DFT results

| Compound | System | Functional | Remark | Result |
|---|---|---|---|---|
| Al in place of Ge at the interface of NiGe(212) on Ge(001) | 0.78×10¹⁴ per cm² | r2SCAN meta-GGA | the contact is strongly strained; an idealized interface; this method failed its lab check | interface segregation energy E_seg with respect to bulk Ge -0.88 eV; segregation energy E_seg from the NiGe interior -0.20 eV |
| In0.5Ga0.5As on InP(001) with H incorporated interstitially at the interface | 2D concentration of 1.43×10¹⁴ atoms per cm² | HSE06 hybrid DFT | - | segregation energy E_seg from the InP interior 0.00 eV; segregation energy E_seg from the In0.5Ga0.5As interior 0.04 eV; partitioning energy (bulk In0.5Ga0.5As minus bulk InP) -0.03 eV |
| As in place of Si at the interface of SiO2 on Si(111), graded model | 1.95×10¹⁴ per cm² | r2SCAN meta-GGA | a nearly equal site gives another shift; an idealized interface; this method failed its lab check | interface segregation energy E_seg with respect to bulk Si -0.01 eV |
| interfacial P_Ge or P_Si defect in the Ge/Si(001) heterostructure | 2D concentration of 0.84×10¹⁴ atoms per cm² | r2SCAN meta-GGA | - | interface segregation energy E_seg with respect to bulk Si 0.04 eV; interface segregation energy E_seg with respect to bulk Ge -0.25 eV |
| Sn in place of Si at the interface of β-Si3N4 on Si(111) | 1.95×10¹⁴ per cm² | HSE06 hybrid DFT | a nearly equal site gives another shift; an idealized interface; this method failed its lab check | interface segregation energy E_seg with respect to bulk Si -0.42 eV; segregation energy E_seg from the β-Si3N4 bulk to the interface -3.78 eV; dopant transfer energy from bulk silicon to bulk β-Si3N4 3.36 eV; upward shift of the Si3N4 band edges relative to silicon caused by the dopant 0.00 eV |
| P in place of Sb at the interface of InAs on GaSb(001) | 1.33×10¹⁴ per cm² | HSE06 hybrid DFT | - | segregation energy E_seg from the GaSb interior -0.11 eV; change in the band discontinuities ΔE_v and ΔE_c (InAs minus GaSb) 0.02 eV |
| Al-for-Si substitution at the rough interface of SiO2 with (001)-oriented Si | 2D concentration of 0.42×10¹⁴ atoms per cm² | r2SCAN meta-GGA | a nearly equal site gives another shift; an idealized interface; this method failed its lab check | interface segregation energy E_seg with respect to bulk Si -0.88 eV |
| GaAs on Ge(001) with Bi incorporated on Ge sites at the interface | 2D concentration of 0.78×10¹⁴ atoms per cm² | r2SCAN meta-GGA | - | interface segregation energy E_seg with respect to bulk Ge 0.00 eV |
| NiGe(101)/Ge(111), H interstitial at the interface | 2D concentration of 1.79×10¹⁴ atoms per cm² | HSE06 hybrid DFT | an idealized interface; the same calculation in r2SCAN failed its lab check | interface segregation energy E_seg with respect to bulk Ge -1.70 eV; segregation energy E_seg from the NiGe interior -0.69 eV; partition energy ΔE_part (NiGe − Ge) -1.01 eV |
| TiSi(111)/Si(001) junction with La replacing Ti at the interface | 2D concentration of 1.12×10¹⁴ atoms per cm² | r2SCAN meta-GGA | an idealized interface; this method failed its lab check | segregation energy E_seg from the TiSi interior -3.00 eV; change in n-type Schottky barrier height (doped − undoped) -0.02 eV |
| Sc in place of Ni at the interface of NiSi(101) on Si(111) | 1.95×10¹⁴ per cm² | HSE06 hybrid DFT | another sort of site lies lower; a lone dopant may differ; an idealized interface; the same calculation in r2SCAN failed its lab check | segregation energy E_seg from the NiSi interior -2.03 eV; change in n-type Schottky barrier height (doped − undoped) -0.13 eV |
| Pt_Ti substitutional defect at the C54 TiSi2(010)/Si(001) interface | 2D concentration of 0.67×10¹⁴ atoms per cm² | r2SCAN meta-GGA | another sort of site lies lower; the contact is strongly strained; an idealized interface; this method failed its lab check | difference in dopant formation energy, interface minus bulk C54-TiSi2 -0.95 eV |
| Sb in place of Si at the interface of NiSi(001) on Si(001) | 1.12×10¹⁴ per cm² | HSE06 hybrid DFT | the contact is strongly strained; the reference site may not be converged; a lone dopant may differ; an idealized interface; the same calculation in r2SCAN failed its lab check | interface segregation energy E_seg with respect to bulk Si -1.29 eV; segregation energy E_seg from the NiSi interior -1.60 eV; partition energy ΔE_part (NiSi − Si) 0.31 eV |
| NiSi(101)/Si(111), O interstitial at the interface | 2D concentration of 0.97×10¹⁴ atoms per cm² | r2SCAN meta-GGA | another sort of site lies lower; an idealized interface; this method failed its lab check | interface segregation energy E_seg with respect to bulk Si -0.58 eV; segregation energy E_seg from the NiSi interior -3.17 eV; change in n-type Schottky barrier height (doped − undoped) -0.01 eV |
| As in place of Si at the interface of WSi2(110) on Si(111) | 1.95×10¹⁴ per cm² | r2SCAN meta-GGA | the contact is strongly strained; an idealized interface; this method failed its lab check | interface segregation energy E_seg with respect to bulk Si -0.59 eV; segregation energy E_seg from the WSi2 interior -1.51 eV; partition energy ΔE_part (WSi2 − Si) 0.93 eV |
| Na as an interstitial at the interface of Si on Si0.75Ge0.25(001) | 1.66×10¹⁴ per cm² | r2SCAN meta-GGA | the alloy is an ordered stand-in | segregation energy E_seg from the Si0.75Ge0.25 interior 0.01 eV; interface segregation energy E_seg with respect to bulk Si -0.15 eV; energy to move the impurity from the Si0.75Ge0.25 interior to the silicon interior 0.16 eV |
| interfacial antimony impurity on silicon lattice sites, PdSi(001) on Si(111) | 2D concentration of 1.3×10¹⁴ atoms per cm² | HSE06 hybrid DFT | the reference site may not be converged; an idealized interface; the same calculation in r2SCAN failed its lab check | interface segregation energy E_seg with respect to bulk Si -1.05 eV; segregation energy E_seg from the PdSi interior -0.77 eV; partition energy ΔE_part (PdSi − Si) -0.28 eV |
| Sb_As at the In0.25Ga0.75As/GaAs(001) interface | 2D concentration of 1.56×10¹⁴ atoms per cm² | HSE06 hybrid DFT | - | segregation energy E_seg from the GaAs interior 0.00 eV; segregation energy E_seg from the In0.25Ga0.75As interior -0.03 eV; partitioning energy (bulk In0.25Ga0.75As minus bulk GaAs) 0.03 eV; change in the band discontinuities ΔE_v and ΔE_c (In0.25Ga0.75As minus GaAs) 0.00 eV |
| substitutional N on the C site at the Ti(0001)/4H-SiC(0001) interface | 2D concentration of 3.05×10¹⁴ atoms per cm² | HSE06 hybrid DFT | the reference site may not be converged; an idealized interface; the same calculation in r2SCAN failed its lab check on Si and Ge | dopant energy at the interface minus that in bulk 4H-SiC -0.95 eV |
| interfacial nitrogen impurity on silicon lattice sites, Ti5Si3(10-11) on Si(001) | 2D concentration of 1.69×10¹⁴ atoms per cm² | r2SCAN meta-GGA | another sort of site lies lower; the contact is strongly strained; an idealized interface; this method failed its lab check | interface segregation energy E_seg with respect to bulk Si -4.53 eV; segregation energy E_seg from the Ti5Si3 interior -3.57 eV; partition energy ΔE_part (Ti5Si3 − Si) -0.96 eV |
| Zn replacing Al, Ga or In at the interface of In0.5Al0.5As grown on (001) In0.5Ga0.5As | 2D concentration of 1.44×10¹⁴ atoms per cm² | HSE06 hybrid DFT | - | segregation energy E_seg from the In0.5Ga0.5As interior 0.03 eV; segregation energy E_seg from the In0.5Al0.5As interior -0.14 eV; partitioning energy (bulk In0.5Al0.5As minus bulk In0.5Ga0.5As) 0.17 eV |
| B in place of Si at the interface of TiN(001) on Si(001) | 1.35×10¹⁴ per cm² | HSE06 hybrid DFT | an idealized interface; the same calculation in r2SCAN failed its lab check | interface segregation energy E_seg with respect to bulk Si -0.71 eV |
| Zn incorporated on Al or Ga sites at the Al0.25Ga0.75As/GaAs(001) heterojunction interface | 2D concentration of 1.56×10¹⁴ atoms per cm² | r2SCAN meta-GGA | - | segregation energy E_seg from the GaAs interior 0.02 eV; segregation energy E_seg from the Al0.25Ga0.75As interior -0.05 eV; partitioning energy (bulk Al0.25Ga0.75As minus bulk GaAs) 0.07 eV |
| GaP on Si(001) with Sn incorporated on Si sites at the interface | 2D concentration of 1.69×10¹⁴ atoms per cm² | r2SCAN meta-GGA | - | interface segregation energy E_seg with respect to bulk Si -0.09 eV; change in ΔE_v and ΔE_c (GaP − Si) 0.03 eV |
| substitutional Zn on Ge or Si sites at the Si0.5Ge0.5/Si(001) interface | 2D concentration of 1.69×10¹⁴ atoms per cm² | HSE06 hybrid DFT | the alloy is an ordered stand-in | interface segregation energy E_seg with respect to bulk Si -0.52 eV; segregation energy E_seg from the Si0.5Ge0.5 interior 0.07 eV; partition energy ΔE_part (Si0.5Ge0.5 − Si) -0.59 eV |
| Sn substituting for Si at the C49-TiSi2(010)/Si(001) interface | 2D concentration of 0.84×10¹⁴ atoms per cm² | r2SCAN meta-GGA | the contact is strongly strained; an idealized interface; this method failed its lab check | interface segregation energy E_seg with respect to bulk Si -0.28 eV; energy change on moving the dopant from bulk C49-TiSi2 to the interface -1.52 eV |
| GaAs on Ge(110) with C incorporated on Ge sites at the interface | 2D concentration of 0.73×10¹⁴ atoms per cm² | r2SCAN meta-GGA | - | interface segregation energy E_seg with respect to bulk Ge -0.22 eV; change in ΔE_v and ΔE_c (GaAs − Ge) 0.02 eV |
| Se in place of Si at the interface of NiSi(212) on Si(001) | 1.69×10¹⁴ per cm² | r2SCAN meta-GGA | the contact is strongly strained; an idealized interface; this method failed its lab check | interface segregation energy E_seg with respect to bulk Si -1.42 eV; segregation energy E_seg from the NiSi interior -1.32 eV; partition energy ΔE_part (NiSi − Si) -0.10 eV |
| S substituting for Ge or Si at the NiSi0.5Ge0.5(010)/Si0.5Ge0.5(001) interface | 2D concentration of 1.62×10¹⁴ atoms per cm² | HSE06 hybrid DFT | a lone dopant may differ; an idealized interface; the same calculation in r2SCAN failed its lab check | segregation energy E_seg from the Si0.5Ge0.5 interior -1.54 eV; segregation energy E_seg from the NiSi0.5Ge0.5 interior -0.64 eV; partitioning energy (bulk NiSi0.5Ge0.5 minus bulk Si0.5Ge0.5) -0.90 eV; change in n-type Schottky barrier height (doped − undoped) -0.01 eV |
| interfacial germanium impurity on silicon lattice sites, NiSi(101) on Si(111) | 2D concentration of 1.95×10¹⁴ atoms per cm² | HSE06 hybrid DFT | an idealized interface; the same calculation in r2SCAN failed its lab check | interface segregation energy E_seg with respect to bulk Si -0.04 eV; segregation energy E_seg from the NiSi interior -0.40 eV; partition energy ΔE_part (NiSi − Si) 0.36 eV; change in n-type Schottky barrier height (doped − undoped) 0.00 eV |
| interstitial O atom at the Si0.5Ge0.5-on-Si(001) interface | 2D concentration of 0.84×10¹⁴ atoms per cm² | r2SCAN meta-GGA | the alloy is an ordered stand-in | interface segregation energy E_seg with respect to bulk Si -0.07 eV; segregation energy E_seg from the Si0.5Ge0.5 interior 0.04 eV; change in ΔE_v and ΔE_c (Si0.5Ge0.5 − Si) 0.01 eV |
| TiN(001)/InP(001) interface with Mg substituted for In | 2D concentration of 0.72×10¹⁴ atoms per cm² | r2SCAN meta-GGA | a nearly equal site gives another shift; the reference site may not be converged; an idealized interface; this method failed its lab check on Si and Ge | segregation energy E_seg from the InP interior -0.47 eV |